With r2SCAN, we obtain for Y2VCo2 (Immm, no. 71) a ΔEf of -0.04 eV atom⁻¹.
With r2SCAN, we obtain for ordered Hf0.125Zr0.875 (Immm, no. 71) a ΔEf of 0.01 eV atom⁻¹.